Simulation summary

crystal & symmetry & system & functional & remark & result & experiment \\
\hline
Sr2IrCu & R3m & - & DFT-r2SCAN & - & electronic DOS in a window of about ±0.2 eV centered on the Fermi energy 0.563 states/eV per atom; Fermi velocity averaged over the Fermi surface 2.579 10⁵ m/s & - \\
Al$_{2}$CoNi & No. 225 & constrained to the NiAgAl$_{2}$ lattice & PBEsol+SOC & - & net spin moment 0.2 μB per atom & - \\
Al$_{2}$B$_{3}$N$_{7}$Sc$_{2}$ & No. 44 & - & DFT-PBEsol & without LO-TO splitting & highest phonon wavenumber at q = 0 (without LO–TO splitting) 983 cm⁻¹ & - \\
NbS$_{8}$TaWZr & No. 8 & - & MS0 & doubtful: it includes the strain energy of another functional's geometry & enthalpy of formation -1.0 eV/atom & - \\
Ge$_{2}$La$_{2}$N$_{2}$PdPt & No. 115 & uniaxial strain ∥ [110]: +0.8% & DFT-r2SCAN & - & a 4.017 Å; c-axis lattice parameter 8.762 Å; crystal density 8.839 g/cm3; mean nearest-neighbour distance 2.151 Å; d$_{min}$(Ge–first shell) 1.885 Å; d$_{max}$ from Ge to its first coordination shell 1.885 Å & - \\
O$_{5}$Ta$_{2}$ & No. 62 & - & LC-ωPBE & - & energy at which optical absorption first reaches 10 per micrometre 10.22 eV; reflectance (589 nm) 7.483 %; real refractive index (589 nm) 1.753; 589 nm extinction coefficient 0.000; real refractive index (193 nm) 1.875; 193 nm extinction coefficient 0.000 & O5Ta2 (phase not stated): refractive index 2.28 (at 400 nm) \\
B$_{2}$Ba$_{2}$MnO$_{6}$ & No. 12 & alternating spin-up and spin-down (110) planes & vdW-DF-cx & doubtful: it includes the strain energy of another functional's geometry & energy relative to the FM-initialized state -16.67 meV per Mn atom & - \\
BeGeTe$_{4}$Tl$_{2}$ & No. 42 & - & DFT-r2SCAN & - & crystal density 6.849 g/cm3; mean nearest-neighbour distance 2.725 Å; a 12.04 Å; b 12.12 Å; c-axis lattice parameter 19.96 Å & - \\
C$_{4}$Mn$_{3}$ & No. 71 & - & MACE-MPA-0 (machine-learned potential) & - & atomic volume 8 Å³ per atom & - \\
tetragonal rutile O$_{2}$Sn & - & - & r2SCAN+rVV10 & doubtful: it includes the strain energy of another functional's geometry & ΔE (vs. P1 phase) -589.3 meV atom⁻¹ & - \\
C$_{3}$GeSi & No. 44 & pressure: 5 GPa & DFT-r2SCAN & - & d$_{max}$ from Si to its first coordination shell 1.897 Å; (V − V$_{0}$)/V$_{0}$ -2.189 % & - \\
Ti2NbMoSe8 & Cm & +1.5% biaxial strain in the (100) plane, other dimensions held & rVV10 & - & mean nearest-neighbour distance 2.609 Å; d$_{min}$(Ti–first shell) 2.599 Å; d$_{max}$ from Ti to its first coordination shell 2.658 Å & - \\
CrH$_{6}$Na$_{3}$ & No. 12 & - & DFT-PBEsol & - & electron effective mass m* 0.86 m_e & - \\
Co$_{2}$O$_{4}$PdSi & No. 42 & -1.5% (001) biaxial strain & DFT-PBEsol & - & highest spin moment of any atom 2.255 μ_B; total energy per atom referenced to zero strain 2.170 meV atom⁻¹; ⟨σ$_{∥}$⟩ (tension positive) -2.051 GPa & - \\
Cl$_{2}$Fe$_{2}$O$_{4}$Pb$_{3}$ & No. 139 & - & r2SCAN+rVV10 & - & enthalpy of formation -1.3 eV/atom & - \\
Br$_{6}$Ca$_{2}$Mn & No. 148 & - & BEEF-vdW & - & atomic volume 34 Å³ per atom & - \\